First-principles data

orthorhombic lanthanum titanium trioxide (100) [Pnma] (5.6 Å film) was studied in DFT-r2SCAN, where its calculated bandgap equals 0.00 eV. Measurements on bulk LaTiO3 (orthorhombic perovskite, Pnma) find a band gap of 0.2 eV (Mott gap).

Within DFT-PBEsol, the (110) surface of Zr4Zn3Al [P4/mmm] (6.5 Å film) is found to have a calculated bandgap of 0.00 eV.

Pt₂YCa [P4/mmm] was studied in HISS+SOC, where its calculated bandgap equals 0.00 eV.

Within DFT-PBEsol, the (11-20) surface of InBP2 [R3m] (9.1 Å film) is found to have a calculated bandgap of 0.49 eV.

Within HISS, a (100) film of YMnSiN (about 7 Å thick (on the ordered crystal's own axes)) is found to have a calculated bandgap of 0.00 eV.

Within rev-vdW-DF2, Nb₃S₂ [I4/mmm] is found to have a calculated bandgap of 0.00 eV.

Within LDA+U, VTa₂O₆ [P3̄1m] is found to have a calculated bandgap of 0.98 eV.

Al₄Pt₂RhRu (110) [P4mm] (10.9 Å film) was studied in mBEEF, where its calculated bandgap equals 0.00 eV.

MnInF₃ (100) [Ama2] (8.1 Å film) was studied in DFT-HSE06 (remark: not the ground state), where its calculated bandgap equals 3.72 eV.

A (101) film of In₂Co (about 8 Å thick, with Ir for the outermost Co) was studied in vdW-DF2, where its calculated bandgap equals 0.00 eV.

K₂FrAs (110) [Fm3̄m] (8.8 Å film) was studied in DFT-PBEsol, where its calculated bandgap equals 0.00 eV.

Within DFT-HSE06, La₃PSe₂ [C2/m] is found to have a calculated bandgap of 0.00 eV.

Within DFT-HSE06, Zn₂La₃ (001) [I4/mmm] (9.5 Å film) is found to have a calculated bandgap of 0.00 eV.

Within DFT-HSE06, a (100) film of FeCuSb (about 8 Å thick) is found to have a calculated bandgap of 0.00 eV.

TeSeO₄ [Pmc2₁] was studied in RS-DDH, where its calculated bandgap equals 5.31 eV.

PdRb₂O₂ [Immm] was studied in GW (G0W0@r²SCAN), where its calculated bandgap equals 3.21 eV.

Within HISS+SOC, a (100) film of Mo₆WTa₂ (about 12 Å thick (on the ordered crystal's own axes)) is found to have a calculated bandgap of 0.00 eV.

Within DFT-HSE06, Ti₃HfN [Amm2] is found to have a calculated bandgap of 0.00 eV.

Within r²SCAN-L, Cr₈B₃C [P422] is found to have a calculated bandgap of 0.00 eV.

Within DFT-HSE06, D0a Ni₃Mo (001) (13.2 Å film) is found to have a calculated bandgap of 0.00 eV.

Sn₆Rh₄La (001) [I4̄2m] (9.6 Å film) was studied in DFT-r2SCAN, where its calculated bandgap equals 0.00 eV.

Within r²SCAN+D4, AuFrI₂Cl [I4/mmm] is found to have a calculated bandgap of 1.00 eV.

Within HISS, Rb2NaLaF6 [I4/m] is found to have a calculated bandgap of 9.46 eV.

Within DFT-HSE06, AgSc₆Te₂ (101̄0) [P6̄2m] (6.7 Å film) is found to have a calculated bandgap of 0.00 eV.